Computed values

With HISS, we obtain for S on O's site near the interface of amorphous HfO2 on monolayer MoS2 (1.2 Å into the amorphous HfO2 from interface 1, at a site bonded to 3 Hf) (remark: one site in one model; includes a wider rearrangement of the stack; not converged with the cell's size; the same calculation in HSE06 missed its lab check) an effective Hubbard correlation energy U of the defect at charge +5 of 0.26 eV, an effective Hubbard correlation energy U of the defect at charge +4 of 1.81 eV, an effective Hubbard correlation energy U of the defect at charge +3 of -1.61 eV and an effective Hubbard correlation energy U of the defect at charge +2 of 1.18 eV.

With TASK, we obtain for Cu on Ga's site near the interface of amorphous Al2O3 on amorphous InGa3Zn2O8 (0.4 Å into the amorphous InGa3Zn2O8 from interface 1, at a site bonded to 4 O) (remark: one site in one model; includes a wider rearrangement of the stack; involves a charge at which the stack's own anions bond to each other; not converged with the cell's size; an unsure charge correction; a broken-symmetry spin state; its depth differs with its charge) an effective Hubbard correlation energy U of the defect at charge +3 of -0.53 eV.

With r2SCAN, we obtain for an As vacancy near the interface of pseudomorphic Al0.25Ga0.75As on GaAs(001) (2.1 Å into Al0.25Ga0.75As from interface 1, local environment 1 Al + 3 Ga) (remark: one site in one model; not converged with the cell's size; the same calculation in HSE06 missed its lab check) an effective Hubbard correlation energy U of the defect at charge 0 of -0.01 eV, an effective Hubbard correlation energy U of the defect at charge -1 of 0.44 eV and an effective Hubbard correlation energy U of the defect at charge -2 of -0.03 eV.

Calculations on N on O's site near the interface of amorphous HfO2 on amorphous SiO2 (0.7 Å into the amorphous HfO2 from interface 1, at a site bonded to 1 Hf + 1 Si) with TASK (remark: one site in one model; not converged with the cell's size; the same calculation in HSE06 missed its lab check) yield an effective Hubbard correlation energy U of the defect at charge +2 of 1.22 eV and an effective Hubbard correlation energy U of the defect at charge +1 of 0.63 eV.

With HSE06, we obtain for a Ga vacancy near the interface of SiO2 on the polar faces of GaN (1.2 Å into the GaN from interface 2, the N face, (000-1), of GaN against SiO2, at a site bonded to 4 N) (remark: one site in one model; includes a wider rearrangement of the stack; not converged with the cell's size; this method missed its lab check) an effective Hubbard correlation energy U of the defect at charge +3 of 1.57 eV, an effective Hubbard correlation energy U of the defect at charge +2 of 0.39 eV and an effective Hubbard correlation energy U of the defect at charge +1 of 0.12 eV.

With HISS, we obtain for O interstitial near the amorphous Al2O3/amorphous InGaZn4O7 interface (4.3 Å into the amorphous InGaZn4O7 from interface 1, bonded to 1 Ga + 1 In + 2 Zn at charge 0, bonded to 2 Al + 1 In + 1 Zn at charge -2) (remark: one site in one model; includes a wider rearrangement of the stack; the defect moves or rebonds away from this site; not converged with the cell's size; its depth differs with its charge; the same calculation in HSE06 missed its lab check) an effective Hubbard correlation energy U of the defect at charge -1 of -1.77 eV.

With TASK, we obtain for substitutional Si on an Al site near the amorphous Al2O3/amorphous SiO2 interface (within a-Al2O3, 4.9 Å beyond interface 2, first shell of 5 O) (remark: one site in one model; includes a wider rearrangement of the stack; not converged with the cell's size; the same calculation in HSE06 missed its lab check) an effective Hubbard correlation energy U of the defect at charge 0 of -0.42 eV.

Calculations on Si interstitial near the SiO2/Si3N4 interface (2.4 Å into amorphous Si3N4 from interface 1, bonded to 2 N + 1 O + 1 Si at charge +2 and to 2 N + 1 Si at charge -2) with HISS (remark: one site in one model; includes a wider rearrangement of the stack; the defect moves or rebonds away from this site; the same calculation in HSE06 missed its lab check) yield an effective Hubbard correlation energy U of the defect at charge +1 of 0.84 eV.

Calculations on a Si vacancy near the interface of SiO2 on Si(111) (0.9 Å into the Si from interface 1, at a site bonded to 1 O + 3 Si) with HSE06 (remark: one site in one model; includes a wider rearrangement of the stack; the carrier is trapped on other atoms nearby; its rebonding leaves an atom further out short of a bond; a broken-symmetry spin state; this method missed its lab check) yield an effective Hubbard correlation energy U of the defect at charge -1 of 0.68 eV.

With HSE06, we obtain for an N vacancy near the interface of Si3N4 on Si(111) (1.2 Å into the amorphous Si3N4 from interface 1, at a site bonded to 3 Si) (remark: one site in one model; the defect moves or rebonds away from this site; this method missed its lab check) an effective Hubbard correlation energy U of the defect at charge 0 of -1.68 eV.

Calculations on O interstitial near the amorphous Al2O3/amorphous InGaZnO4 interface (1.5 Å into the amorphous InGaZnO4 from interface 2, bonded to 1 In + 2 O at charge +2, bonded to 1 Al + 1 Ga + 1 In + 1 Zn at charge -2) with TASK (remark: one site in one model; includes a wider rearrangement of the stack; not converged with the cell's size; its depth differs with its charge; the same calculation in HSE06 missed its lab check) yield an effective Hubbard correlation energy U of the defect at charge -1 of -0.18 eV.

Calculations on La on Si's site near the interface of SiO2 on the polar faces of 4H-SiC (0.9 Å into the 4H-SiC from interface 2, the C face, (000-1), of 4H-SiC against SiO2, at a site bonded to 4 C) with HISS (remark: one site in one model; includes a wider rearrangement of the stack; not converged with the cell's size; its depth differs with its charge) yield an effective Hubbard correlation energy U of the defect at charge -2 of -2.32 eV.

Calculations on O interstitial (O_i) near the interface, o-Hf0.5Zr0.5O2(100) on a-SiO2 (5.6 Å into the orthorhombic Hf0.5Zr0.5O2 from interface 2, bonded to 2 Hf + 1 O at charge 0, bonded to 2 Hf + 1 Zr at charge -2) with HSE06 (remark: one site in one model; this method missed its lab check) yield an effective Hubbard correlation energy U of the defect at charge -1 of -1.12 eV.

Calculations on V_Ge near the SiO2/Si0.25Ge0.75(001) interface (Si0.25Ge0.75 strain-relaxed) (9.0 Å into Si0.25Ge0.75 from interface 2, local environment 3 Ge + 1 Si) with TASK (remark: one site in one model; not converged with the cell's size; the same calculation in HSE06 missed its lab check) yield an effective Hubbard correlation energy U of the defect at charge -3 of 0.43 eV.

Calculations on V_P near the interface of pseudomorphic In0.5Ga0.5As on InP(001) (8.2 Å inside the InP layer from interface no. 1, 4-fold In coordination) with r2SCAN (remark: one site in one model; the same calculation in HSE06 missed its lab check) yield an effective Hubbard correlation energy U of the defect at charge 0 of -0.14 eV and an effective Hubbard correlation energy U of the defect at charge -1 of 0.82 eV.

With HISS, we obtain for interstitial oxygen in amorphous gallium zinc oxide (Ga:Zn = 1:2) (at a site where it rests at charge 0 as a peroxide ion, with O bonded to Zn at 1.97 Å, Zn at 2.04 Å, Zn at 2.20 Å, and O bonded to Zn at 2.01 Å, Ga at 2.20 Å, Zn at 2.50 Å) (remark: a learned potential made the glass; not checked against measurements, and a related check on crystals missed; a single hole may be bound too weakly; one site in one model) a correlation energy U including structural relaxation of -0.85 eV.

Calculations on molybdenum on the silicon site near the a-SiO2/1L-MoS2 interface (within a-SiO2, 3.1 Å beyond interface 2, first shell of 4 O) with HSE06+D3(BJ) (remark: one site in one model; includes a wider rearrangement of the stack; the defect moves or rebonds away from this site; not converged with the cell's size; this method missed its lab check) yield an effective Hubbard correlation energy U of the defect at charge 0 of 2.49 eV.

Calculations on near-interface oxygen vacancy in a-Y2O3/a-SiO2 (within a-Y2O3, 4.3 Å beyond interface 1, first shell of 3 Y) with HISS (remark: one site in one model; a lower structure may be missing; the same calculation in HSE06 missed its lab check) yield an effective Hubbard correlation energy U of the defect at charge +1 of 0.64 eV.

Calculations on an As vacancy near the interface of pseudomorphic In0.5Al0.5As on In0.5Ga0.5As(001) (2.2 Å into In0.5Al0.5As from interface 1, local environment 2 Al + 2 In) with HISS (remark: one site in one model; includes a wider rearrangement of the stack; the same calculation in HSE06 missed its lab check) yield an effective Hubbard correlation energy U of the defect at charge -1 of 0.46 eV.

With HSE06, we obtain for interstitial oxygen in amorphous gallium zinc oxide (Ga:Zn = 5:1) (site whose relaxed q = 0 state is a peroxy group, bonds in Å: first O to Ga 1.98 and Zn 2.02, second O to Ga 1.89 and Zn 2.06) (remark: a learned potential made the glass; not checked against measurements, and a related check on crystals missed; a single hole may be bound too weakly; one site in one model; includes a lasting rearrangement of the glass) a correlation energy U including structural relaxation of -0.85 eV.

Calculations on interstitial O near the interface of Al2O3 on cation-terminated In0.5Ga0.5As(001) (6.0 Å into the In0.5Ga0.5As from interface 2, the lower cation-terminated (001) face of In0.5Ga0.5As against Al2O3, bonded to 1 As + 1 Ga + 1 In at charge +2, bonded to 2 Ga + 2 In at charge -2) with HISS (remark: one site in one model; its depth differs with its charge; the same calculation in HSE06 missed its lab check) yield an effective Hubbard correlation energy U of the defect at charge +1 of -0.40 eV.

With TASK, we obtain for V_O near the interface of m-ZrO2 (001) over amorphous SiO2 (within a-SiO2, 1.9 Å beyond interface 2, first shell of 2 Si) (remark: one site in one model; not converged with the cell's size; the same calculation in HSE06 missed its lab check) an effective Hubbard correlation energy U of the defect at charge +1 of -2.48 eV.

With HSE06, we obtain for V_Ga near the interface of pseudomorphic Al0.5Ga0.5N on GaN(0001) (3.5 Å from interface 2 into the Al0.5Ga0.5N facing the N-polar (000-1) face of GaN, bonded to 4 N) (remark: one site in one model; the defect moves or rebonds away from this site; a broken-symmetry spin state; this method missed its lab check) an effective Hubbard correlation energy U of the defect at charge +2 of -0.65 eV and an effective Hubbard correlation energy U of the defect at charge +1 of 0.32 eV.

Calculations on an H interstitial near where HfO2 meets the (0001) face of GaN (2.4 Å into GaN from interface 2, N face (000-1) of GaN against HfO2, bonded to 1 N at charge +1 and to 3 Ga at charge -1) with HISS (remark: one site in one model; its depth differs with its charge; the same calculation in HSE06 missed its lab check) yield an effective Hubbard correlation energy U of the defect at charge 0 of -4.32 eV.

With r2SCAN, we obtain for an N dangling bond (backed by two Si) near the interface of Si3N4 on GaN(1-100) (3.4 Å into the amorphous Si3N4 from interface 2) (remark: one site in one model; the same calculation in HSE06 missed its lab check) an effective Hubbard correlation energy U of the defect at charge 0 of 0.48 eV.

With HSE06 (relaxed in HSE06), we obtain for self-trapped holes (a peroxide at charge +2) in amorphous In-Ga oxide (In:Ga = 1:5) (on atoms within a few Å of an O at the valence-band top, with original O–Ga bond lengths of 1.77 and 1.78 Å) (remark: a learned potential made the glass; not checked against measurements, and a related check on crystals missed; one site in one model) a correlation energy U including structural relaxation of -0.51 eV.

Calculations on an H interstitial near where HfO2 meets the (110) face of GaAs (0.0 Å into the GaAs from interface 2, the lower (110) face of GaAs against HfO2, bonded to 1 H at charge +1, bonded to 1 Hf at charge -1) with HISS (remark: one site in one model; the defect moves or rebonds away from this site; the same calculation in HSE06 missed its lab check) yield an effective Hubbard correlation energy U of the defect at charge 0 of -0.90 eV.

Calculations on O interstitial near the amorphous Al2O3/amorphous In3GaZn2O8 interface (located 6.2 Å from interface 2 within a-In3GaZn2O8, at q = +2 bonded to 1 In + 2 O, at q = -2 bonded to 2 In + 1 Zn) with r2SCAN (remark: one site in one model; not converged with the cell's size; the same calculation in HSE06 missed its lab check) yield an effective Hubbard correlation energy U of the defect at charge +1 of 0.33 eV.

Calculations on an O vacancy near the interface of Al2O3/SiO2 on Si(001) (2.2 Å into the amorphous SiO2 from interface 3, the second interface of SiO2 with Al2O3, at a site bonded to 1 Al + 1 Si) with HSE06 (remark: one site in one model; this method missed its lab check) yield an effective Hubbard correlation energy U of the defect at charge +1 of -1.34 eV.

Calculations on a single Si vacancy in the near-interface region of Si2N2O on (001)-oriented Si (0.9 Å into the Si from interface 2, at a site bonded to 1 N + 1 O + 2 Si) with TASK (remark: one site in one model; the carrier is trapped on other atoms nearby; a broken-symmetry spin state; the same calculation in HSE06 missed its lab check) yield an effective Hubbard correlation energy U of the defect at charge 0 of 0.80 eV.

Calculations on interstitial H near the interface of amorphous Al2O3 on ZnO(11-20) (2.3 Å into ZnO from interface 1, charge +1 configuration bonded to 1 O, charge -1 configuration bonded to 2 Zn) with r2SCAN (remark: one site in one model; the same calculation in HSE06 missed its lab check) yield an effective Hubbard correlation energy U of the defect at charge 0 of -3.34 eV.

Calculations on H interstitial close to the Ge(001)/GeO2 interface (0.3 Å inside a-GeO2 from interface 2, O coordination number 1 (q = +1) and 1 (q = -1)) with r2SCAN (remark: one site in one model; includes a wider rearrangement of the stack; the H stays a proton, with its electrons on the stack's own atoms; the same calculation in HSE06 missed its lab check) yield an effective Hubbard correlation energy U of the defect at charge 0 of -0.43 eV.